Calculated properties

Task: estimate the r2SCAN+rVV10//rev-vdW-DF2 result for atomic boron adsorbed on ruthenium (0001) with boron preadsorbed at 23.6 atoms/nm² (supercell area of 1.02 nm²) (remark: the same calculation in rev-vdW-DF2 missed its lab check on clean surfaces; the surface itself rearranges; the layer has a lower arrangement that the search missed; the search may have missed a lower arrangement of the layer).
Answer: formation energy (reference species: BH₃(g), H₂(g)) -0.79 eV and adsorption energy difference from the bare surface (positive if weaker) 0.52 eV

Task: estimate the HISS + transition-state theory with r2SCAN prefactors result for amorphous indium titanium oxide (In:Ti = 5:1 in atomic ratio) with interstitial hydrogen (mean of the samples) (remark: a learned potential made the glass; the activation energy is too high, to judge by measurements on In-Ga-Zn oxides).
Answer: log10 of the defect diffusion coefficient in cm²/s for charge state +1 at 100 °C -19.6, log10 of the defect diffusion coefficient in cm²/s for charge state +1 at 200 °C -15.6, log10 of the defect diffusion coefficient in cm²/s for charge state +1 at 300 °C -13.0 and log10 of the defect diffusion coefficient in cm²/s for charge state +1 at 400 °C -11.2

Q: What does r2SCAN+rVV10 give for the etch step Br2(g) → Br (held as an anion, near the surface but with no covalent bond to it) + Br (on a further Si and its neighbour Si), with the surface's Si-Si parted (the first reaction of Br2 near the Si-Si dimer bond of (*Si)2(*SiH)SiBr) on Si(100)-(2×1), with one H on each dimer atom (1.18 nm² cell) (remark: its k-points omit Γ, so the gap may be too wide)?
A: The slab valence band maximum (VBM) including surface states, relative to vacuum, before reaction is -5.46 eV and the E_LUMO − E_vac of the slab before reaction is -3.78 eV.

Task: estimate the HSE06 on r2SCAN geometries result for an O atom (bonded to 2 In and 2 Zn; 2.98 Å from the defect) at an O vacancy with one H 3.6 Å away (charge -1; as H on metal; the missing O was bonded to 2 In and 2 Zn; the metals nearest to the vacant site are In at 1.8 Å, In at 2.1 Å, Zn at 2.3 Å, Zn at 2.4 Å and In at 3.5 Å) in amorphous multicomponent oxide with In, Ga and Zn cations in a mole ratio of 1:1:4 (remark: such values missed their lab check; a learned potential made the glass; it may ionize in a larger cell; metals trap two of the electrons, and in HSE06 such forms are almost never as stable as charge +1).
Answer: C_Q(¹⁷O) -1.83 MHz

Task: estimate the PBEsol on rescaled r2SCAN geometries result for an additional H atom in a-W₆₄B₂₀N₁₆ (in one cell, at the highest saddle of the easiest endless path, with nearby atoms W 1.86, B 1.93, W 1.94, W 2.22, W 2.35 Å away, without zero-point energy) (remark: not checked against measurements; for H in metallic glasses such barriers are mostly above the measured ones; a learned potential made the glass).
Answer: activation energy Qp for permeation from gaseous H₂ on a per-atom basis 0.54 eV and energy barrier to diffusion E_diff 0.79 eV

Q: What does HSE06 on r2SCAN geometries give for AlAs (F-43m) at 6.25% Be occupancy of the Al site (1.4×10²¹ Be atoms per cm³) (neutral dopants in a periodic supercell, undoped r2SCAN lattice parameters, without SOC) (remark: not checked against measurements)?
A: The Fermi energy below the valence band edge for jellium doping of the pure host to the same hole density is 0.241 eV.

Q: What does HSE06 on r2SCAN+rVV10 geometries give for zincblende AlN with 8.33% Sb cation substitution (fully relaxed Al₄₄Sb₄N₄₈ supercell, one special quasi-random structure) (remark: this method missed its lab check)?
A: The calculated VBM–CBM gap (counting any defect levels) is 1.2 eV.

Q: What does r2SCAN on HSE06 geometries give for a Ni-on-Zr substitution (Ni_{Zr}) in monoclinic ZrO₂ (charge +1, spin 1/2, about C1 symmetry, nucleus: O with 1 Ni at 1.85 Å and 2 Zr at 2.10 to 2.17 Å, 2.56 Å from the atom with the most spin) (remark: a lower, rearranged state exists; in a test radical the isotropic part was over 25% off the all-electron value)?
A: The isotropic ¹⁷O HFCC is -10.4 MHz and the ¹⁷O anisotropic hfi parameter (A∥ − a)/2 is -8.93 MHz.

Task: estimate the DFT-HSE06 result for a Ni-on-Sn substitution (Ni_{Sn}) in rutile SnO₂ (charge +1, spin 1/2, about C2v symmetry, nucleus: Sn with 6 O at 2.02 to 2.30 Å, 2.3 Å from the atom with the most spin, mean of 2 alike).
Answer: spin-up minus spin-down electron count in the atom's Voronoi cell -0.006 electrons, s contribution to the site's PAW-sphere spin magnetisation -0.002 electrons, integrated p spin density inside the atomic PAW sphere -0.005 electrons and d-orbital spin population in the atom's PAW sphere -0.002 electrons

Task: estimate the result of a mean-field microkinetic model on rev-vdW-DF2 (worse than guessing on published processes) for Ti₅Si₃ thermal ALD with alternating TiF₄ and Si₃H₈ pulses, TiF₄ first, on Ti₅Si₃(0001) with mixed Si–Ti termination (doses: 10 Pa for 2 s then 100 Pa for 10 s, with 5 s purges) (remark: this model missed its lab check; some by-products' volatility is assumed; self-limited growth, off the film's composition; the amount may depend on the film's assumed reach).
Answer: net Si growth per cycle at 400 °C 26 atoms/nm² and net Ti growth per cycle at 400 °C 13 atoms/nm²

Task: estimate the binary-encounter-Bethe (BEB) theory on G0W0 levels//ωB97X-D3(BJ) result for gaseous SiF2(OSiH3) (name: difluoro(siloxo)silicon) (remark: not checked against measurements).
Answer: σ_ion (total, electron impact, 70 eV) 9.87 Å², σ_ion (total, electron impact, 100 eV) 9.99 Å², σ_ion (total, electron impact, 200 eV) 8.42 Å², σ_ion (total, electron impact, 500 eV) 5.20 Å² and σ_ion (total, electron impact, 1000 eV) 3.22 Å²

Q: What does G0W0@ωB97X-D3(BJ)//ωB97X-D3(BJ) give for gaseous SbCl3(NHMe2) (name: trichloro(dimethylamine)antimony) (remark: not checked against measurements)?
A: The binding energy of occupied level 2, counted from the highest, with levels of like energy grouped is 10.8 eV, the binding energy of occupied level 3, counted from the highest, with levels of like energy grouped is 11.0 eV, the binding energy of occupied level 4, counted from the highest, with levels of like energy grouped is 11.3 eV, the binding energy of occupied level 5, counted from the highest, with levels of like energy grouped is 11.8 eV, the binding energy of occupied level 6, counted from the highest, with levels of like energy grouped is 12.7 eV and the binding energy of occupied level 7, counted from the highest, with levels of like energy grouped is 13.4 eV.